Computed values

PBEsol + Landauer transport run on P substituting for Cu at the Σ5 (310)[001] symmetric tilt grain boundary in θ-CuAl2, 1.1 solute atoms per nm² (remark: the same calculation in r2SCAN missed its lab check on pure metals' clean boundaries; may include another fault beside the boundary; may not be converged) finished: additional specific resistance due to the solute = 0.14 fΩ m², specific resistance (resistance × area) = 0.587 fΩ m², mean electron reflectance = 36.0 %, Landauer conductance divided by cross-sectional area = 0.6126 ×10¹⁵ S/m²
rev-vdW-DF2 run on few-layer WSe2 (N = 6) with AbA BcB CaC BcB CaC AbA stacking, sites lettered from the bottom, anions in capitals (remark: not checked against measurements; sensitive to the choice of valence shells) finished: interlayer distance between the facing atomic planes of layers 1 and 2 from the bottom = 3.182 angstrom, interlayer distance between the facing atomic planes of layers 2 and 3 from the bottom = 3.182 angstrom, interlayer distance between the facing atomic planes of layers 3 and 4 from the bottom = 3.184 angstrom, interlayer distance between the facing atomic planes of layers 4 and 5 from the bottom = 3.183 angstrom, interlayer distance between the facing atomic planes of layers 5 and 6 from the bottom = 3.182 angstrom
ωB97M-V/C-PCM//B3LYP-D4 with no outer waters and a literature proton hydration energy run on aqueous equilibrium [Ba(C2H5O7P2)(H2O)6]⁻ ⇌ [Ba(C2H4O7P2)(H2O)4]²⁻ + 2 H2O + H⁺, ligand, in any protonation state: 1-hydroxyethane-1,1-diphosphonate (remark: the same calculation in ωB97M-V/SMD missed its lab check) finished: pKa value at 25 °C = 16.8
r²SCAN with HSE06 band edges run on PbZrO3 [Pbam], Se on O's site, on the 4f site with 2 Zr neighbours at a mean 2.05 Å, in the growth that favours it most, with chemical potentials relative to the elements of -0.32 eV for Se and -1.47 eV for O (remark: a lower state may be missing; not checked against measurements) finished: formation energy E_f of the defect with charge +5 for a Fermi level at the top of the valence band = -2.28 eV, formation energy E_f of the defect with charge +4 for a Fermi level at the top of the valence band = -0.96 eV, formation energy E_f of the defect with charge +3 for a Fermi level at the top of the valence band = 0.32 eV, formation energy E_f of the defect with charge +2 for a Fermi level at the top of the valence band = 0.95 eV, formation energy E_f of the defect with charge 0 for a Fermi level at the top of the valence band = 2.98 eV, formation energy E_f of the defect with charge -2 for a Fermi level at the top of the valence band = 10.26 eV
PBEsol on HSE06 geometries run on monoclinic hafnium oxide, In_Hf-In_Hf pair, charge -1, spin 1/2, about C1 symmetry, nucleus: Hf with 7 O at 2.04 to 2.22 Å, 2.12 Å from the atom with the most spin (remark: this charge is never the stable one; the isotropic part lacks core polarization) finished: isotropic hyperfine coupling constant of ¹⁷⁷Hf = -14.5 MHz, ¹⁷⁷Hf anisotropic hyperfine parameter b (A∥ = a + 2b) = -0.38 MHz
r²SCAN+rVV10 run on polar orthorhombic (Pca21) HfO2 with Y on 6.25% of the cation sites, Gd on 6.25% of the cation sites and compensating vacancies on 3.12% of the O sites, stress-free, one quasi-random Hf28Y2Gd2O62 cell, uniform polarization reversal through the tetragonal structure (remark: 4f levels left out) finished: volume per cation site at the transition state = 33.80 Å³, calculated Eg (at the transition state) = 4.44 eV
LAK with a full core hole on r²SCAN geometries run on indium gallium oxide (amorphous, 1 In per 5 Ga), O atom (neighbours Ga at 1.88 Å (which has 4 O), Ga at 1.88 Å (4 O), Ga at 1.94 Å (4 O); 2.22 Å from the defect) at an O vacancy (charge +2; the missing O was bonded to 2 In and 2 Ga; nearest metals Ga at 1.7 Å, Ga at 2.2 Å, In at 2.5 Å, In at 2.9 Å and Ga at 3.1 Å), 1 eV broadening, energy scale calibrated to ZnO's measured peak (remark: such values missed their lab check; a learned potential made the glass; includes a lasting rearrangement of the glass) finished: O K-edge onset energy (σ = 0.25 Mb) = 533.11 eV, centroid energy of the O K-edge absorption spectrum between 528 and 548 eV = 538.60 eV, O K-edge NEXAFS peak position (1st of 3) = 534.9 eV, O K-edge photoabsorption peak location (no. 2 of 3) = 539.2 eV, O K-edge XANES peak position (peak 3 of 3) = 545.6 eV
rev-vdW-DF2//r²SCAN+rVV10 run on CrF3(s) [R-3c], etch reaction CrF3(s) + HCl(g) → CrF2Cl(g) + HF(g) (remark: only r2SCAN+rVV10 has a lab check's verdict) finished: overall reaction energy per removed atom = 2.54 eV
r²SCAN with semicore states run on Ga2O3 (amorphous), O atom (bonded to 3 Ga at 1.82 to 1.95 Å), defect-free, quenched sample 5 (remark: such values missed their lab check; a learned potential made the glass) finished: ¹⁷O quadrupolar coupling constant C_Q = 6.56 MHz
rev-vdW-DF2 run on adsorbate-free Cu(110), band of the antisymmetric deformation of CH3 bonded to N (4 modes per cell) at the reacting site after the step SiMe3(NMe2) → SiMe3* + NMe2*, 1.1 nm² cell (remark: such values missed their lab check in r2SCAN+rVV10; the product may have lower forms) finished: mean harmonic wavenumber weighted by IR intensity = 1443 1/cm
DFT (PBEsol) run on F at the Al Σ3 (111)[1-10] symmetric tilt GB (fcc), one solute atom per 0.83 nm² (remark: the same calculation in r2SCAN missed its lab check) finished: segregation energy from its most stable form, off the lattice sites beside an empty Al site, in bulk Al (negative if bound) (most stable site) = -0.04 eV
r2SCAN meta-GGA run on Ta substituting for W in amorphous W36Si14N50, mean over sites (remark: not checked against measurements; a learned potential made the glass; some hops don't start from their lowest state; sites were chosen for an easy hop of the host's atom) finished: vacancy binding energy, Eb, with a neighbouring W vacancy (positive if attractive) = 0.27 eV, Em (hop into adjacent W vacancy) = 1.37 eV, relative activation energy for vacancy hopping vs W (barrier difference less binding) = -0.36 eV
r²SCAN ΔSCF run on amorphous oxide with a metal composition of In:Ga:Zn = 1:3:2, O atom (neighbours Ga at 1.84 Å (which has 4 O), Ga at 1.90 Å (5 O), In at 2.11 Å (5 O); 2.9 Å from the defect) at an O vacancy (charge +2; the missing O was bonded to 2 Ga and 1 Zn; nearest metals Ga at 1.9 Å, Zn at 2.6 Å, Ga at 2.6 Å, Ga at 3.3 Å and Zn at 3.4 Å) (remark: not checked against measurements; a learned potential made the glass; without the cell's charged background, about 0.2 eV higher per unit of positive charge) finished: O 1s XPS binding energy shift vs. the mean over O atoms in the defect-free film = 0.10 eV
harmonic transition-state theory on optB88-vdW//rev-vdW-DF2 run on the reaction Ir(MeCp)(chd)* → Ir(MeCp)* + chd* on Ir(211) precovered with 5.5 H per nm², 1.82 nm² cell, chd: 1,3-cyclohexadiene (remark: the same calculation in rev-vdW-DF2 missed its lab check on clean surfaces' barriers; an adsorbate's ring lies on the surface, and has nearly left its metal; may be too fast, as any rise to the separated fragments isn't counted) finished: log10 of the rate constant of the forward reaction in s⁻¹ at 200 °C = 9.0, log10 of the rate constant of the forward reaction in s⁻¹ at 300 °C = 9.7, log10 of the rate constant of the forward reaction in s⁻¹ at 400 °C = 10.1
HSE06 ΔSCF run on amorphous In2O3 with an amorphous HfO2 overlayer, In atom (bonded to 6 O at 2.12 to 2.23 Å; 3.8 Å from the defect's centre; 2.1 Å into the amorphous In2O3 from the interface) at an In vacancy with added 3 H (charge 0; 3.4 Å into the amorphous In2O3 from the interface) in a stack (remark: atoms' shifts narrowly missed their lab check; one small model of the interface; includes a wider rearrangement of the stack) finished: In 3d BE shift (reference: mean peak position inside the amorphous In2O3, defect absent) = -0.27 eV
PBE0-D3(BJ)//ωB97X-D3(BJ) run on reactant complex of the gas-phase abstraction ScCp2Cl + SiH3 → ScCp2 + SiH3Cl, doublet (remark: not checked against measurements) finished: 298 K enthalpy referenced to the isolated reactants = -49.1 kJ mol⁻¹
rev-vdW-DF2//r²SCAN+rVV10 run on adsorbed OH on a bare monoclinic ZrO2 (001) surface, coverage 0.93 per nm², intact (remark: not checked against measurements; the surface is metastable, as it has a lower form; a bond of the surface opens) finished: ΔE_ads (negative means binding) = -2.49 eV
BEEF-vdW on rev-vdW-DF2 geometries run on hydroxylated rutile SnO2(110), with 4.7 terminal OH and 4.7 bridging OH per nm², ordered monolayer of the silanetriol C12H28O3Si (O-H* + R-Si(OH)3 → O-Si(OH)2R* + H2O, R = dodecyl), 3.11 molecules per nm², 2 per cell (remark: this kind of calculation missed its lab check; sensitive to the slab's thickness; such changes were mostly too negative; the silanes aren't cross-linked) finished: work function change upon coating (vacuum level shift, no band bending) = 0.23 eV
HSE06-D3(BJ)//r²SCAN+rVV10 run on β-ZrF4(100) with one extra ZrF4 unit, reaction Zr* + 4 F* + 2 SiI4(g) → ZrF2I2(g) + 2 SiFI3(g) at the added Zr atom (originally bonded to 6 F), 1.54 nm² cell (remark: r2SCAN+rVV10 missed its lab check on which materials etch) finished: overall reaction energy per removed atom = 1.33 eV
r²SCAN+rVV10 with HSE06 band edges run on 2H-molybdenum ditelluride [P6_3/mmc, No. 194], Sc_Mo (remark: a charge may not be stable; this method missed its lab check) finished: lowest stable charge state q = -3 e
r²SCAN+rVV10 run on α-cristobalite SiO2(101) with a single-silanol density of 4.9 nm⁻², gain peak (mostly the C-H stretch of CH bonded to two C and Ir) in the infrared difference spectrum (after less before, reacting groups only, field normal to the surface, 20 cm-1 line width) of the step O-H* + Ir(MeCp)(chd) → O-Ir(chd)* + MeCpH (chd = 1,3-cyclohexadiene), 1.6 nm² cell (remark: not checked against measurements; the product may have lower forms) finished: ΔIIR gained per cell (equal-height single line) = 6.5 km/mol
r²SCAN on HSE06 geometries run on α-Al2O3 [R-3c], Ga on Al's site next to Hf on Al's site, charge 0, spin 1/2, about C3 symmetry, nucleus: O with 3 Al at 1.85 to 2.00 Å and 1 Ga at 1.87 Å, 1.87 Å from the atom with the most spin, mean of 3 alike (remark: this charge is never the stable one; in a test radical the isotropic part was over 25% off the all-electron value) finished: isotropic ¹⁷O HFCC = -36.4 MHz, anisotropic ¹⁷O hyperfine coupling constant b (A∥ = a + 2b) = -4.72 MHz
PBEsol on HSE06 geometries run on HfZrO4 [Pc], Mg on Hf's site next to Ti on Hf's site, polar orthorhombic phase, Hf and Zr in alternate (001) planes, charge -1, spin 1/2, about C1 symmetry, nucleus: Hf with 7 O at 2.02 to 2.28 Å, 2.28 Å from the atom with the most spin (remark: this charge is never the stable one) finished: integrated spin magnetization in the atom's Voronoi volume = -0.010 electrons
DFT (PBEsol) run on nonpolar orthorhombic Pbcn polymorph of HfO2 in which Al occupies 12.5% and Si occupies 6.25% of the metal sites while vacancies on 3.12% of the O sites maintain electroneutrality, stress-free, one quasi-random Hf26Al4Si2O62 cell (remark: not checked against measurements) finished: min(apc, bpc, cpc) = 4.913 angstrom, intermediate pseudo-cubic cell parameter = 5.071 angstrom, maximum pseudocubic lattice parameter = 5.437 angstrom
r²SCAN+rVV10 run on amorphous phase of Zr2Al2O7, reaction Al-O + H2 → Al-H + H-O of one molecule with one Al-O bond, at one 1.86 Å bond picked for a low transition state, with the attacked Al bonded to 5 O, and the leaving O to 2 Al and 2 Zr at angles of 90°, 132° and 140° to the bond, in the product (remark: a learned potential made the glass; other bonds change too) finished: net Bader charge of the aluminum atom under attack = 2.47 e, Bader charge on the leaving O atom = -1.40 e, net Bader charge on the reacting molecule's attacking H = -0.68 e, QTAIM charge of the transferred H atom = 0.58 e
LAK on r²SCAN geometries run on gallium zinc oxide (amorphous, 5 Ga per 1 Zn), O atom (bonded to 2 Ga and 1 Zn at 1.82 to 2.26 Å), defect-free, quenched sample 5 (remark: such values missed their lab check; a learned potential made the glass; the sign means little, as η is near 1) finished: ¹⁷O quadrupolar coupling constant C_Q = 2.93 MHz
rev-vdW-DF2 run on Si3H8* dissociation to SiH3SiH2SiH2* + H* on the (111) face of Si-terminated NiSi2 carrying 5.2 CH2CHCH2 per nm², 1.15 nm² cell (remark: not checked against measurements; the surface itself rearranges; the layer has a lower arrangement that the search missed; the search may have missed a lower arrangement of the layer) finished: energy change of the surface reaction, each species adsorbed on its own = -0.15 eV
rev-vdW-DF2 run on MoCl4 adsorbed on silicon-terminated Mo3Si(110) after deposition of 8.9 at./nm² of silicon, 1.35 nm² cell (remark: this method missed its lab check on clean surfaces) finished: binding energy to the surface (negative if bound) = -2.28 eV
DFT (PBEsol) run on Ruddlesden-Popper Ba4Hf3O10, (001) film at +2% biaxial strain, space group Cmce, the ideal Ruddlesden-Popper cell's axes a ≤ b, single domain at 0 K and fixed strain (remark: not checked against measurements; functionals give different space groups) finished: min. principal dielectric constant (static) = 23.2, intermediate principal component of the diagonalized static dielectric tensor = 67.1, largest eigenvalue of the static dielectric tensor = 82.4
r²SCAN-D4/SMD//B3LYP-D4 run on the aqueous cleavage of the Si-Si bond of SiF3-SiH2CH3 (a cluster model of carbon-doped silicon) by HF2⁻, 3 further explicit waters, etchant at 1 mol/L, associative path (remark: this method missed its lab check) finished: Gibbs free energy barrier at 25 °C (largest rise from the reactants or any preceding minimum) = 73.8 kJ mol⁻¹, log10 of the reaction rate per bond in 1/s from the Eyring equation at 25 °C with 1 M etchant = -0.1
RPBE run on Ta at the coincidence interface of Rh(111) with Si-terminated 3C-SiC(111), one solute atom per 0.75 nm², matched at 4:3 surface cells, rotated by 30°, SiC strained by 0.7% and 0.7% (remark: the same calculation in r2SCAN missed its lab check; an idealized interface, with no sites tried inside the SiC; the conductor would break within itself first) finished: ΔW_sep per solute atom (Rice-Wang), solute on the Rh fracture surface, negative for embrittlement = -0.27 eV
PBEsol on HSE06 geometries run on zinc-blende InP [F-43m], P on In's site, charge +1, spin 1/2, about C3v symmetry, nucleus: P with 1 P at 2.28 Å and 3 In at 2.62 to 2.66 Å, 3.98 Å from the atom with the most spin, mean of 3 alike (remark: its structure isn't quite that of the measured centre) finished: integrated spin magnetization in the atom's Voronoi volume = 0.074 electrons